Formula & System & Theory & Remark & Result \\
\hline
amorphous Si2N2O with 1.7 NH2, 3.4 OH and 3.4 NH per nm² & F atom (bonded to W; one of 6 alike) of intact adsorbed WF6, coverage 0.85 per nm² & r2SCAN ΔSCF on r2SCAN+rVV10 geometries & not checked against measurements; one small patch, and a learned potential made the glass; the surface is metastable, as it has a lower form; a bond of the surface opens; less sure, as electrons probably drifted into a level that the hole pulls down & F 1s binding energy shift relative to F bonded to W in gas-phase WF$_{6}$ -3.87 eV; F 1s core-level shift minus its initial-state part, relative to F bonded to W in gas-phase WF$_{6}$ -1.15 eV \\
fluorinated monoclinic HfO$_{2}$(001) surface with 7.6 bridging F atoms per nm² & F atom (bonded to Hf of the surface; F-surface Hf 2.01 Å) of reacted NF3 (split into NO (with O from the slab, with no bond to the surface) and 3 × F (on Hf)), coverage 0.95 per nm² & r2SCAN ΔSCF on r2SCAN+rVV10 geometries & not checked against measurements; one of several forms of this termination; the surface is metastable, as it has a lower form; other products may be lower & F 1s binding energy shift relative to F bonded to N in gas-phase NF$_{3}$ -5.03 eV; ΔBE_initial(F 1s) vs. F bonded to N in NF$_{3}$(g) -2.80 eV; F 1s core-level shift minus its initial-state part, relative to F bonded to N in gas-phase NF$_{3}$ -2.23 eV \\